According to PET-OMat-S (machine-learned potential), Co3RhMn4 (space group I4/mmm, no. 139) has a formation enthalpy of -0.08 eV/atom.
At the DFT-LDA level, the (11-20) surface of CuPt-ordered Ga2PAs (space group R3m) (7.8 Å film) shows an E_vac − E_CBM of 4.35 eV.
According to vdW-DF-C09, the (0001) surface of Ir (space group R-3m) (13.3 Å film) has a DOS near E_F (about ±0.2 eV) of 1.232 states/eV per atom.
At the PET-OMat-S (machine-learned potential) level, the (110) Cr3Si4 surface (space group I4/mmm, no. 139) (6.4 Å film) shows an E_surf of 1.81 J m-2.